1. isolated neutral N–Sc atom pair, lowest-energy state found, classical scattering from the repulsive branch, as a function of c.m. collision energy: scalar-relativistic LDA (remark: not checked against measurements; the basis may hold a barely bound electron too tightly) diffusion cross section at 300 eV 1.15 Å², diffusion cross section at 1000 eV 0.517 Å², diffusion cross section at 3000 eV 0.206 Å²
2. an isolated pair of neutral K and Ta atoms, lowest electronic state found, classical scattering by the repulsive part of the potential, by centre-of-mass energy: scalar-relativistic ωB97M-V (remark: not checked against measurements) diffusion cross section at 100 eV 4.35 Å², diffusion cross section at 300 eV 2.65 Å², diffusion cross section at 1000 eV 1.42 Å², diffusion cross section at 3000 eV 0.737 Å²
3. an isolated pair of neutral C and Ag atoms, lowest electronic state found, classical scattering by the repulsive part of the potential, by centre-of-mass energy: scalar-relativistic r2SCAN (remark: not checked against measurements) diffusion cross section at 100 eV 2.45 Å², diffusion cross section at 300 eV 1.47 Å², diffusion cross section at 1000 eV 0.720 Å², diffusion cross section at 3000 eV 0.315 Å²
4. isolated neutral W–Pt atom pair, lowest-energy state found, classical scattering from the repulsive branch, as a function of c.m. collision energy: scalar-relativistic ωB97M-V (remark: not checked against measurements) diffusion cross section at 100 eV 5.25 Å², diffusion cross section at 300 eV 3.60 Å², diffusion cross section at 1000 eV 2.19 Å², diffusion cross section at 3000 eV 1.30 Å²
5. isolated neutral Mn–Zr atom pair, lowest-energy state found, classical scattering from the repulsive branch, as a function of c.m. collision energy: scalar-relativistic ωB97M-V (remark: not checked against measurements) diffusion cross section at 100 eV 3.54 Å², diffusion cross section at 300 eV 2.32 Å², diffusion cross section at 1000 eV 1.34 Å², diffusion cross section at 3000 eV 0.686 Å²
6. isolated neutral Te–Xe atom pair, lowest-energy state found, classical scattering from the repulsive branch, as a function of c.m. collision energy: scalar-relativistic ωB97M-V (remark: not checked against measurements) diffusion cross section at 100 eV 6.35 Å², diffusion cross section at 300 eV 3.94 Å², diffusion cross section at 1000 eV 2.18 Å², diffusion cross section at 3000 eV 1.15 Å²
7. isolated neutral Ni–Ba atom pair, lowest-energy state found, classical scattering from the repulsive branch, as a function of c.m. collision energy: scalar-relativistic LDA (remark: not checked against measurements) diffusion cross section at 100 eV 4.11 Å², diffusion cross section at 300 eV 2.71 Å², diffusion cross section at 1000 eV 1.56 Å², diffusion cross section at 3000 eV 0.828 Å²
8. isolated neutral P–Sn atom pair, lowest-energy state found, classical scattering from the repulsive branch, as a function of c.m. collision energy: scalar-relativistic LDA (remark: not checked against measurements) diffusion cross section at 100 eV 3.95 Å², diffusion cross section at 300 eV 2.40 Å², diffusion cross section at 1000 eV 1.26 Å², diffusion cross section at 3000 eV 0.605 Å²
9. isolated neutral Se–Zr atom pair, lowest-energy state found, classical scattering from the repulsive branch, as a function of c.m. collision energy: scalar-relativistic PBE0 (remark: not checked against measurements) diffusion cross section at 100 eV 4.66 Å², diffusion cross section at 300 eV 2.86 Å², diffusion cross section at 1000 eV 1.50 Å², diffusion cross section at 3000 eV 0.802 Å²
10. an isolated pair of neutral In and Tl atoms, lowest electronic state found, classical scattering by the repulsive part of the potential, by centre-of-mass energy: scalar-relativistic PBE0 (remark: not checked against measurements) diffusion cross section at 100 eV 5.87 Å², diffusion cross section at 300 eV 3.88 Å², diffusion cross section at 1000 eV 2.23 Å², diffusion cross section at 3000 eV 1.25 Å²
11. isolated neutral Be–Xe atom pair, lowest-energy state found, classical scattering from the repulsive branch, as a function of c.m. collision energy: scalar-relativistic LDA (remark: not checked against measurements) diffusion cross section at 100 eV 2.87 Å², diffusion cross section at 300 eV 1.47 Å², diffusion cross section at 1000 eV 0.636 Å², diffusion cross section at 3000 eV 0.258 Å²
12. isolated neutral Mg–Ta atom pair, lowest-energy state found, classical scattering from the repulsive branch, as a function of c.m. collision energy: scalar-relativistic ωB97M-V (remark: not checked against measurements) diffusion cross section at 100 eV 3.84 Å², diffusion cross section at 300 eV 2.23 Å², diffusion cross section at 1000 eV 1.14 Å², diffusion cross section at 3000 eV 0.573 Å²
13. isolated neutral Tc–Ba atom pair, lowest-energy state found, classical scattering from the repulsive branch, as a function of c.m. collision energy: scalar-relativistic r2SCAN (remark: not checked against measurements) diffusion cross section at 100 eV 5.30 Å², diffusion cross section at 300 eV 3.50 Å², diffusion cross section at 1000 eV 1.97 Å², diffusion cross section at 3000 eV 1.07 Å²
14. isolated neutral H–Br atom pair, lowest-energy state found, classical scattering from the repulsive branch, as a function of c.m. collision energy: scalar-relativistic MP2 (remark: not checked against measurements) diffusion cross section at 100 eV 0.919 Å², diffusion cross section at 300 eV 0.404 Å², diffusion cross section at 1000 eV 0.141 Å², diffusion cross section at 3000 eV 0.0450 Å²
15. isolated neutral Cl–Mn atom pair, lowest-energy state found, classical scattering from the repulsive branch, as a function of c.m. collision energy: scalar-relativistic ωB97M-V (remark: not checked against measurements) diffusion cross section at 100 eV 3.10 Å², diffusion cross section at 300 eV 1.83 Å², diffusion cross section at 1000 eV 0.923 Å², diffusion cross section at 3000 eV 0.428 Å²
16. isolated neutral Sr–Nb atom pair, lowest-energy state found, classical scattering from the repulsive branch, as a function of c.m. collision energy: scalar-relativistic PBE0 (remark: not checked against measurements) diffusion cross section at 100 eV 4.90 Å², diffusion cross section at 300 eV 3.09 Å², diffusion cross section at 1000 eV 1.65 Å², diffusion cross section at 3000 eV 0.857 Å²